DFT results

Q: What does PBEsol give for As1 Ba4 Br4 Cl1 (space group Immm, No. 71)?
A: The enthalpy of formation is -2.11 eV/atom.

Task: estimate the HSE06 result for Ag1 H2 I4 Rb1 (space group I222, No. 23).
Answer: calculated direct band gap 3.984 eV

Q: What does HISS give for Cu1 S1 Te2 (space group Cm, No. 8)?
A: The electronic density of states near the Fermi level (within about 0.2 eV) is 0.210 states/eV per atom and the ⟨vF⟩ is 7.166 10⁵ m/s.

Q: What does optPBE-vdW give for Bi1 C1 O3 (space group R-3m, No. 166)?
A: The calculated energy band gap is 1.73 eV.

Task: estimate the N12 result for Bi1 O4 Sb1 (space group I41/a, No. 88).
Answer: average ε∞ 5.617, long-wavelength refractive index n∞ averaged over polarisation directions 2.370 and double refraction (ne − no) -0.036

Q: What does vdW-DF2 give for Mg1 N1 Sc1 Y2 (space group P4/mmm, No. 123)?
A: The calculated energy band gap is 0.00 eV.

Task: estimate the MACE-MPA-0 (machine-learned potential) result for hcp Ru (+3% uniaxial strain along [0001]).
Answer: elastic strain energy 20.78 meV atom⁻¹ and uniaxial stress σ (positive in tension) 15.77 GPa

Experimentally, unstrained Sn (α, Fd-3m) has a band gap of 0.0 eV (0 K).
Task: estimate the HSE06 result for alpha-Sn (+3% biaxial strain in the (001) plane) (remark: doubtful).
Answer: calculated direct band gap 0.433 eV

Task: estimate the PET-MAD-S 1.6 (machine-learned potential) result for ordered In0.75Al0.25P0.25As0.75 (space group P3m1, No. 156).
Answer: atomic volume 26.3 A^3/atom

Q: What does PBEsol+SOC give for Ag3 Mn3 O4 (space group R-3m, No. 166) (remark: not the ground state)?
A: The magnetic moment per atom is 1.40 μB per atom.

Task: estimate the MACE-MPA-0 (machine-learned potential) result for Mg4IrCuIn2 (space group P-6m2).
Answer: incompressibility 66 GPa

Q: What does HSE06 give for Mo2Ru3Al (space group Cmmm)?
A: The atomic volume is 14.0 A^3/atom.